1. Mo13Ta3 [Pm-3m]: DFT (PBEsol) calculated energy gap 0.00 eV
2. RuCaO4 [I41], Cu_i^{0}, 24-atom supercell: DFT (r2SCAN) calculated energy gap between occupied and unoccupied states 0.181 eV
3. niobium metal (Nb), film with its surfaces parallel to the (111) planes, ~11 Å thick, outermost Nb replaced by Ti: TASK work function Φ 3.32 eV
4. In4N2PSb [Amm2], Te_Sb, substituted fraction x = 1/4: DFT (PBEsol) ΔE_sub -0.45 eV
5. Sn3Sb2As [I4/mmm], (1 1 0) face, 12.0 Å thick layer: DFT (r2SCAN) average nearest-neighbor distance 2.847 angstrom, distance between the top and bottom atomic planes of the slab 10.02 angstrom, minimum distance between any two atoms 2.706 angstrom
6. MoWTi2C3 [P1], Sc_Ti (site 2 of 2), substituted fraction x = 1/8: r²SCAN+rVV10 (remark: doubtful: it includes the strain energy of another functional's geometry) ΔE_sub 0.61 eV
7. CuIn2AsS2 [I-4m2], Se substituting for S, 1 in 10: PET-OMAD-S (machine-learned potential) ΔE_sub 0.16 eV
8. Cs3CdH5 [I4/mcm], neutral Cd vacancy, 36-atom cell, from the pure elements: DFT (r2SCAN) formation energy 1.40 eV
9. MgBa3Ge2 [Ibam]: DFT (PBEsol) (remark: without LO-TO splitting) top zone-centre optical mode 211 1/cm
10. CuCo2Sc4 [R-3m], (0001) face, 7.0 Å thick layer: hybrid DFT (HSE06) DOS within ~0.2 eV of EF 0.756 states/eV per atom
11. Zr3NbPd2 [P4/mmm]: r²SCAN+D3(BJ) formation energy -0.41 eV atom⁻¹
12. Cu3Au-type Ir3Ti, (1 1 1) face, 8.9 Å thick layer: DFT (PBEsol) DOS within ~0.2 eV of EF 1.174 states/eV per atom
13. Al4NiRh2 [R-3m]: SevenNet-l3i5 (machine-learned potential) bulk modulus 151 GPa
14. Ru4TaTi3 [P4/mmm], V_Ta^{0}, 32-atom supercell: DFT (PBEsol) DOS within ~0.4 eV of EF 0.303 states/eV per atom
15. ZnTi4GeC2 [P-6m2], F_C, substituted fraction x = 1/8: r²SCAN+SOC DOS within ~0.4 eV of EF 0.463 states/eV per atom
16. 6R-tantalum(IV) selenide, Rh_Ta (site 1 of 2), substituted fraction x = 1/8: DFT (r2SCAN) (remark: doubtful: it includes the strain energy of another functional's geometry) ΔE_sub 0.98 eV
17. Mn6V5Si [Cmmm]: DFT (r2SCAN) (remark: doubtful) mean atomic volume 13.2 A^3/atom
18. CrMnBa2P4O14 [P1]: hybrid DFT (HSE06) mean atomic volume 13.4 A^3/atom
19. HfY2CaAs4 [P2/m], Ta_Hf, substituted fraction x = 1/4: DFT (r2SCAN) DOS within ~0.4 eV of EF 0.160 states/eV per atom
20. Na2KSb [Fm-3m], (1 1 0) face, 5.4 Å thick layer: HISS VBM depth below vacuum 2.84 eV
21. MoV2Ge2 [P4/mbm]: TM DOS within ~0.4 eV of EF 0.882 states/eV per atom
22. IrAgCs2Cl6 [Fm-3m], Cu_i^{0}, vs. pure elements, 30 atoms/cell: MACE-MPA-0+D3(BJ) (machine-learned potential) formation energy 1.21 eV
23. MnNi3 [P63/mmc], Cd substituting for Mn, 1 in 6: hybrid DFT (HSE06) (remark: doubtful: the cells may be in different spin or electronic states, so their differences needn't come from the stated change) DOS within ~0.4 eV of EF 0.304 states/eV per atom, spin polarization near EF -33.60 %, total spin moment ms of the cell 34.57 Bohr magnetons, maximum local spin moment 4.039 Bohr magnetons
24. theta-aluminium oxide, Pb_Al (6-fold site), substituted fraction x = 1/12: DFT (PBEsol) total spin moment ms of the cell 0.958 Bohr magnetons, maximum local spin moment 0.268 Bohr magnetons